Computed values

LAK on r2SCAN geometries gives a Ga atom (bonded to 4 O at 1.82 to 1.89 Å) (the 2nd highest in coupling of 4 such) in am-Ga2O3 (quenched structure 8, no defects) (remark: such values missed their lab check; a learned potential made the glass; the sign means little, as η is near 1) a quadrupole coupling C_Q of ⁷¹Ga of 18.1 MHz.
harmonic transition-state theory on RPBE//rev-vdW-DF2 predicts that SiH3CH3* → SiH2CH3* + H*, Ni/Si-terminated NiSi(111), 0.6 iPr-dad nm⁻² precoverage (1.54 nm² cell, iPr-dad: 1,4-diisopropyl-1,4-diazabutadiene) (remark: an adsorbed state may be short-lived; the saddle is mainly another motion than the bond's breaking; the reactant is unbound in this method, so this means little) has a log10 of the forward rate constant in s⁻¹ (200 °C) of 7.7, a log10 of the forward rate constant in s⁻¹ (300 °C) of 8.4 and a log10 of the forward rate constant in s⁻¹ (400 °C) of 8.8.
r2SCAN-D4/SMD//B3LYP-D4 gives the aqueous oxidation of the Si-P bond of Si(OH)3-PH2 (a cluster model of phosphorus-doped silicon) by peracetic acid (with 3 more explicit water molecules and 1 mol dm⁻³ etchant, oxidation in more than one step, not the most favourable route found) (remark: this method missed its lab check) a Gibbs energy barrier at 25 °C (largest rise from the reactants or any minimum reached first) of 41.6 kJ/mol.
r2SCAN+rVV10 + spin-orbit coupling gives F replacing one Se atom in isolated 1L puckered GeSe (remark: the same atoms are lower as another defect; such values missed their lab check) a transition level above valence band (0/-1) of 0.74 eV, a transition level below conduction band (0/-1) of 0.83 eV and a transition level relative to the vacuum level (0/-1) of -4.23 eV.
PBEsol gives an ordered alloy with Y on 1 of 16 Mo sites in Mo (space group Im-3m) (neutral Mo15Y cell of symmetry Pm-3m, in tension along [100], other stresses relaxed) a true tensile stress (at 1% tensile strain) of 3.51 GPa, a true tensile stress (at 2.5% tensile strain) of 8.41 GPa, a true tensile stress (at 5% tensile strain) of 15.5 GPa, a true tensile stress (at 7.5% tensile strain) of 20.7 GPa, a true tensile stress (at 10% tensile strain) of 24.3 GPa and a true tensile stress (at 12.5% tensile strain) of 24.6 GPa.
PBEsol at r2SCAN's lattice gives the N_P–O_P center in gallium phosphide (charge +1, Cs symmetry, local vibrational mode: the highest of 6, mainly a stretch of Ga-N) a harmonic wavenumber (64-site cell, one k-point) of 529 cm-1.
r2SCAN+rVV10 gives the reaction Si-C + HBr → Si-Br + H-C of one molecule with one Si-C bond in hydrogenated amorphous silicon-carbon alloy (a-SiC:H) with 42 at.% H (model composition Si40C44H60) (single Si–C bond (1.88 Å) chosen for a low TS energy, attacked Si with 3 C and 1 Si neighbours, leaving C with 2 H and 2 Si neighbours at angles of 111°, 111° and 112° to the bond) (remark: this method missed its lab check on reaction energies; the glass is a bond-switching model) a reaction energy (from the free gas and the empty glass, negative if favourable) of -0.69 eV.
rev-vdW-DF2 gives the reaction Ni(EtCp)2(g) + 2 SiH2Cl2(g) → NiSi2(s) + 2 cyclo[C(CHCH3)CHCHCHCH](g) + H2(g) + 4 HCl(g) (remark: this method missed its lab check, putting depositions too far uphill) an electronic reaction energy of 3.18 eV, a reaction free energy with each gas at 1 bar (200 °C) of 0.32 eV, a reaction free energy with each gas at 1 bar (300 °C) of -0.20 eV and a reaction free energy with each gas at 1 bar (400 °C) of -0.72 eV.
HSE06 on r2SCAN geometries gives an O atom (bonded to 3 In and 1 Zn; 2.87 Å from the defect) at an O vacancy holding one H (charge +1; as H on metal; the missing O was bonded to 3 In and 1 Zn; nearest metals In at 2.3 Å, In at 2.4 Å, In at 2.4 Å, Zn at 2.7 Å and In at 2.9 Å) in amorphous indium zinc oxide with an atomic In:Zn ratio of 2:1 (remark: such values missed their lab check; a learned potential made the glass; the structure isn't a minimum in HSE06; includes a lasting rearrangement of the glass) a quadrupole coupling C_Q of ¹⁷O of -3.30 MHz.
B2GP-PLYP-D3(BJ)//ωB97X-D3(BJ) predicts that the gas-phase dissociative electron attachment e⁻ + MoF5(NiPr2) → MoF4(NiPr2) + F⁻ (remark: not checked against measurements) has a thermochemical threshold energy at 0 K of 0.11 eV.
r2SCAN+rVV10 gives the reaction Ge-S + H2 → Ge-H + H-S of one molecule with one Ge-S bond in amorphous GeS2 (at one 2.25 Å bond picked for a low transition state, with the attacked Ge bonded to 4 S, and the leaving S to 2 Ge at an angle of 104° to the bond) (remark: a learned potential made the glass; other bonds change too; includes a lasting rearrangement of the glass) a zero-point correction to the reaction energy (from the free gas and the empty glass) of 0.17 eV.
DD-PBE0 on r2SCAN geometries predicts that an extra magnesium atom in a borosilicate glass with four B to 15 Si atoms (q = +2, mean over supercells) (remark: not checked against measurements; the glass is a bond-switching model) has a barrier to migrate 10 Å from its lowest site of 1.50 eV.
rev-vdW-DF2 gives the band of the torsion of CH3 bonded to N (mixed with the Hf-N stretch of N bonded to two C and Hf; one mode per cell) at the reacting site after the step N-H* + Hf(NEtMe)4 → N-Hf(NEtMe)3* + HNEtMe on (101) facet of SiO2 (α-cristobalite) terminated by NH2 at an areal density of 4.9 nm⁻² (1.6 nm² per periodic cell) (remark: such values missed their lab check in r2SCAN+rVV10; one of several forms of this termination; the product may have lower forms) a harmonic wavenumber of 293 cm-1.
LC-ωPBE-D3(BJ)/SMD//B3LYP-D4 gives aqueous-phase Ge–F scission of Ge(OH)3-F by HF (with 3 extra explicit water molecules and 1 M etchant, via an associative route) (remark: this method missed its lab check) a Gibbs energy barrier at 25 °C (largest rise from the reactants or any minimum reached first) of 29.5 kJ/mol and a log10 of the Eyring rate per bond in s⁻¹ (25 °C, 1 mol/L of etchant) of 7.6.
harmonic transition-state theory on optB88-vdW//rev-vdW-DF2 gives the reaction CH4* → CH3* + H* on Si-terminated Mo3Si(110) precovered with 7.4 CH3 per nm² (1.35 nm² cell) (remark: the same calculation in rev-vdW-DF2 missed its lab check on clean surfaces' barriers; the layer rearranges into a lower form than its reference; the layer has a lower arrangement that the search missed; the barrier may be too high, as the path starts above the reactants' lowest state; the layer rearranges into a higher form than its reference, and a lower one may exist) a log10 of the backward rate constant in s⁻¹ (300 °C, per site at unit coverages) of 9.1.
r2SCAN on HSE06 geometries predicts that the Mg_Hf–Si_Hf center in ferroelectric orthorhombic hafnia (charge -1, spin 1/2, about C1 symmetry, nucleus: Hf with 7 O at 2.05 to 2.32 Å, 3.45 Å from the atom with the most spin) (remark: this charge is never the stable one; the electron may be partly the host's own) has a net spin on the atom (in its Voronoi cell) of -0.002 electrons.
binary-encounter-Bethe (BEB) theory on G0W0 levels//ωB97X-D3(BJ) gives gaseous CuCl (name: copper monochloride) (remark: not checked against measurements) a peak total electron-impact ionization cross section of 6.90 Å² and an electron energy at the peak of the ionization cross section of 104 eV.
dielectric-dependent r2SCAN hybrid on r2SCAN geometries predicts that substitutional In on the P site at the P-core 90° Shockley partial in indium phosphide (space group #216) (Burgers vector 1/6⟨112⟩, line along ⟨110⟩, glide plane (111), core structure: glide set, with the double-period reconstruction, one defect per 16.7 Å of line) (remark: the same calculation in r2SCAN missed its lab check in Si) has a binding energy to the dislocation (positive if they attract, Fermi level at mid-gap, charge 0 at the core and +1 in the bulk) of 2.14 eV.
r2SCAN+rVV10 predicts that the reaction O-H* + O-Ta(NtBu)(NEt2)2* → (O)2Ta(NtBu)(NEt2)* + HNEt2 (later ligand exchange; following O-H* + Ta(NtBu)(NEt2)3 → O-Ta(NtBu)(NEt2)2* + HNEt2; the grafted Ta is bonded to two O of the surface) on OH-terminated amorphous InGaZnO4 (6.9 OH/nm²) (in-plane supercell area 1.16 nm²) (remark: not checked against measurements; one patch of a glass that a learned potential made) has a reaction energy (to the separated products) of 1.32 eV, a reaction energy (to the adsorbed products, before desorption) of 0.80 eV and a desorption energy of the gaseous product of 0.52 eV.
PBEsol on rescaled r2SCAN geometries predicts that the bound P–vacancy pair, with the vacancy on the Rh site, in rhodium aluminide (space group #221) (P neighbouring 8 Al and 6 Rh, vacancy creation included, P from PH3 precursor giving off H2, Rh removed to its elemental phase) (remark: not checked against measurements) has a solution energy (without zero-point energy) of 3.22 eV and a solution energy (with zero-point energy from r2SCAN) of 3.02 eV.
ωB97M-V/C-PCM//B3LYP-D4 gives the aqueous oxidation of the Si-Si bond of Si(SiH3)(OH)2-SiH3 (a cluster model of silicon) by H2O2 (1 further explicit water, etchant at 1 mol/L, an alternative to the lowest path found, one-step oxidation) (remark: this method missed its lab check) a Gibbs energy barrier at 25 °C (largest rise from the reactants or any minimum reached first) of 122.4 kJ/mol.
HSE06 ΔSCF on r2SCAN+rVV10 geometries predicts that a surface Zn atom (bonded to 3 O, and to Cl of the adsorbate; 0.2 Å below the adsorbate-free surface's top heavy atom) beside the adsorbed product of the step Si2Cl6 → SiCl3* + SiCl3* (SiCl3 = trichlorosilyl) on clean wurtzite ZnO(10-10) (adsorbate coverage of 0.75 per nm²) (remark: its lab check passed, but had no case like this; its calibration, in a metal, may not carry over; the product may have lower forms) has a core-level Zn 2p3/2 binding energy (from the vacuum level of the adsorbate-free surface, calibrated to one measured line) of 1027.03 eV.
PBEsol predicts that a 5-atom Nb cluster adsorbed on Si(111) whose top Si atoms each carry one CH3 (lowest-energy structure found, unreacted with the surface) (remark: the same calculation in r2SCAN+rVV10 missed its lab check; an atom lies within the surface; may include a change of the surface itself; includes the cost of raising sunken adatoms to the surface; rests on an intact structure that is metastable against reacting with the surface; a cluster changed between flat and heaped in this method; the flat form isn't level) has a binding energy per atom against isolated adatoms (positive if bound) of 0.34 eV and an energy to detach one atom as an isolated adatom of 1.76 eV.
r²SCAN predicts that a Ga atom (bonded to 4 O; 3.54 Å from the defect) at an O vacancy with one H 2.5 Å away (charge -1; as H on metal; the missing O was bonded to 1 Ga and 2 Zn; the metals nearest to the vacant site are Zn at 1.3 Å, Ga at 1.7 Å, Ga at 2.8 Å, Zn at 2.9 Å and Zn at 3.4 Å) in a-In–Ga–Zn–O with cation ratio In:Ga:Zn = 1:3:6 (remark: not checked against measurements; a learned potential made the glass; metals trap two of the electrons, and in HSE06 such forms are almost never as stable as charge +1; without the cell's charged background, about 0.2 eV higher per unit of positive charge; with the core hole its sign may differ) has an initial-state Ga 1s binding-energy shift (relative to its element's mean in the defect-free film) of -0.29 eV and an initial-state Ga 1s binding-energy shift (relative to the same atom without the defect) of -0.01 eV.
HSE06 gives Zn on Al's site next to a vacancy of N in wurtzite AlN (space group P63mc) (net spin 0 μB at charge +2 and 1 μB at charge +1) a transition level above valence band (+2/+1) of 1.39 eV and a transition level below conduction band (+2/+1) of 4.20 eV.
r2SCAN+rVV10 with HSE06 band edges predicts that the Se_As defect in ordered AlSb0.75As0.25 (space group #215) (ordered alloy) (remark: a further charge may be stable; this method missed its lab check) has a highest stable charge of 1 e and a lowest stable charge of 0.00 e.
r²SCAN predicts that a Zn atom (with a share of the trapped electrons; neighbours O at 1.93, 1.99 and 2.00 Å; nearest metal Zn at 2.43 Å; 2.31 Å from the defect) at interstitial H (charge -1; as a hydroxyl; nearest metals Zn at 2.0 Å, Zn at 2.3 Å, Zn at 2.5 Å, Zn at 2.5 Å and Zn at 2.8 Å) in amorphous indium zinc oxide with an atomic In:Zn ratio of 1:5 (remark: a learned potential made the glass; it may ionize in a larger cell; metals trap two of the electrons, and in HSE06 such forms are almost never as stable as charge +1) has a gain of s electrons in the atom's sphere (relative to the same atom without the defect) of 0.06.
rev-vdW-DF2 gives the dissociation of adsorbed CF3C(O)2CHC(CF3)O into adsorbed CF3C(O)2CC(CF3)O and H on Ir(100) (remark: this method missed its lab check) an activation barrier from the adsorbed reactant of 0.61 eV.
harmonic transition-state theory on rev-vdW-DF2 gives Al(CH3)F* dissociation into AlF* and CH3* on Rh(100) (remark: this method missed its lab check on barriers; no saddle was found on the path) a log10 of the forward rate constant in s⁻¹ (200 °C) of 12.9, a log10 of the forward rate constant in s⁻¹ (300 °C) of 13.0, a log10 of the forward rate constant in s⁻¹ (400 °C) of 13.1 and a log10 of the backward rate constant in s⁻¹ (300 °C, per site at unit coverages) of 8.0.
RPBE on r2SCAN geometries predicts that the Zr_Ti defect in titanium monosilicide (space group #62) (rich limits from the elemental reference phases or the onset of spontaneous vacancy formation, neglecting secondary compound phases) (remark: not checked against measurements) has a solution energy (Ti-rich, Zr from bulk Zr) of -0.08 eV and a solution energy (Si-rich, Zr from bulk Zr) of -1.56 eV.
transition-state theory on RPBE//r2SCAN+rVV10 gives the reaction SiH2Cl* → SiHCl* + H* (decomposition of an adsorbed fragment; the group's H moves to a surface Si atom that is three or more bonds from its site, and its Si atom bonds to a surface C atom that is two bonds from its site) at the two atoms of one dimer (Si-SiH2Cl and Si-Cl) on otherwise clean silicon(001)-2×1 with one carbon atom in the nearest like top site not bonded to the site (in-plane supercell area 2.36 nm²) (remark: r2SCAN+rVV10 missed its lab check on barriers; a lower path may exist; the reference surface relaxed to a lower form) a log10 of the rate constant of crossing the barrier in s⁻¹ (400 °C) of 1.2.
r²SCAN predicts that an O atom (bonded to 1 Ga and 2 Zn; 2.86 Å from the defect) at interstitial H (charge -1; as H on metal; nearest metals In at 1.8 Å, Zn at 2.1 Å, Ga at 2.7 Å, Zn at 3.1 Å and Ga at 3.5 Å) in a-In–Ga–Zn–O with cation ratio In:Ga:Zn = 3:2:1 (remark: such values missed their lab check; a learned potential made the glass; usually not the lowest form at this charge) has a quadrupole coupling C_Q of ¹⁷O of 4.73 MHz and a field-gradient asymmetry η of 0.15.